Simulation summary

We ran MACE-MPA-0 (machine-learned potential) on TiCo2Sn [P4/mmm] (-1% biaxial strain in the (001) plane) and found that its strain energy is 2.249 meV/atom and its average in-plane stress (tensile positive) is -2.518 GPa.
We ran PET-OMat-S (machine-learned potential) on Pt4CuZn3 [I4/mmm] (+3% biaxial strain in the (110) plane) and found that its strain energy is 21.12 meV/atom and its average in-plane stress (tensile positive) is 7.575 GPa.
When In4BAs3Sb2 [Cm] (+2% biaxial strain in the (001) plane, other dimensions held) is calculated with SG4, the strain energy is 8.258 meV/atom and the average in-plane stress (tensile positive) is 2.415 GPa.
When L10 AuCu [P4/mmm] (-3% biaxial strain in the (100) plane) is calculated with MACE-MPA-0 (machine-learned potential), the strain energy is 7.109 meV/atom and the average in-plane stress (tensile positive) is -2.229 GPa.
We ran MACE-MPA-0 (machine-learned potential) on Hf2FePtSb2 [I-42d] (+1.2% biaxial strain in the (001) plane) and found that its strain energy is 3.619 meV/atom and its average in-plane stress (tensile positive) is 2.360 GPa.
When NiAl3 [Pmmm] (-0.8% biaxial strain in the (010) plane) is calculated with PET-OMAD-S (machine-learned potential), the strain energy is 1.143 meV/atom and the average in-plane stress (tensile positive) is -1.669 GPa.
We ran MACE-MPA-0 (machine-learned potential) on MnFeSn [Pnma] (-3.6% biaxial strain in the (001) plane) and found that its strain energy is 21.05 meV/atom and its average in-plane stress (tensile positive) is -4.664 GPa.
When LiMgFeO3 [Imm2] (-1.5% uniaxial strain along [001]) is calculated with rigid-ion Morse (force field), the strain energy is 1.527 meV/atom and the uniaxial stress (tension positive) is -3.753 GPa.
When V7Mo2 [C2/m] (+0.75% biaxial strain in the (100) plane) is calculated with PET-MAD-S 1.6 (machine-learned potential), the strain energy is 1.183 meV/atom and the average in-plane stress (tensile positive) is 1.833 GPa.
When La2CoSiGe [Cm] (-1.6% uniaxial strain along [100]) is calculated with PET-OMat-S (machine-learned potential), the strain energy is 1.506 meV/atom and the uniaxial stress (tension positive) is -1.304 GPa.
We ran SevenNet-l3i5 (machine-learned potential) on Ni7Ge [P-6m2] (+1.2% biaxial strain in the (0001) plane) and found that its strain energy is 3.399 meV/atom and its average in-plane stress (tensile positive) is 3.990 GPa.
When Rb2SbSeCl5 [I4mm] (+3.38% shear strain between [110] and [001]) is calculated with DFT (r2SCAN), the strain energy is 0.936 meV/atom and the shear stress is 0.293 GPa.
We ran MACE-MPA-0 (machine-learned potential) on MgZn2O3 [P-3m1] (+1.6% biaxial strain in the (0001) plane, other dimensions held) and found that its strain energy is 6.274 meV/atom and its average in-plane stress (tensile positive) is 6.019 GPa.
When hafnon (HfSiO4) (-0.5% biaxial strain in the (001) plane) is calculated with r2SCAN-L, the strain energy is 0.910 meV/atom and the average in-plane stress (tensile positive) is -2.162 GPa.
When Sc2HfZr3Zn6 [I4mm] (-2% biaxial strain in the (001) plane) is calculated with PET-OMat-S (machine-learned potential), the strain energy is 2.562 meV/atom and the average in-plane stress (tensile positive) is -1.016 GPa.
When Zr5Sb4 [P63/mcm] (-2% biaxial strain in the (11-20) plane) is calculated with PET-OMAD-S (machine-learned potential), the strain energy is 11.71 meV/atom and the average in-plane stress (tensile positive) is -4.532 GPa.
We ran EAM (force field) on ZrPt7 [Fm-3m] (+1.5% uniaxial strain along [111]) and found that its strain energy is 1.060 meV/atom and its uniaxial stress (tension positive) is 1.360 GPa.
When Co3Si [P63/mmc] (+3% uniaxial strain along [0001], other dimensions held) is calculated with PET-OMAD-S (machine-learned potential), the strain energy is 12.62 meV/atom and the uniaxial stress (tension positive) is 13.03 GPa.
When Zr4N3 [Cmmm] (+2.4% biaxial strain in the (001) plane, other dimensions held) is calculated with PET-OMAD-S (machine-learned potential), the strain energy is 21.74 meV/atom and the average in-plane stress (tensile positive) is 10.15 GPa.
We ran DFT (r2SCAN) on La5Ag4Cd [P4/mmm] (-1% biaxial strain in the (001) plane) (remark: doubtful) and found that its strain energy is 1.096 meV/atom.
We ran DFT (PBEsol) on HfZrV6Ge4 [Amm2] (-1.2% biaxial strain in the (001) plane) and found that its strain energy is 4.335 meV/atom and its average in-plane stress (tensile positive) is -3.682 GPa.
When Sr2ZrPt3Sb4 [P-4m2] (-2.4% biaxial strain in the (001) plane) is calculated with DFT (PBEsol) (remark: doubtful), the strain energy is 8.734 meV/atom.
We ran vdW-DF2 on tetragonal perovskite KNbO3 (+1.8% shear strain between [110] and [001]) and found that its strain energy is -0.202 meV/atom and its shear stress is 1.000 GPa.
We ran PET-OMat-S (machine-learned potential) on Co5Ge3 [Cmmm] (+2.4% biaxial strain in the (010) plane) and found that its strain energy is 12.07 meV/atom and its average in-plane stress (tensile positive) is 6.490 GPa.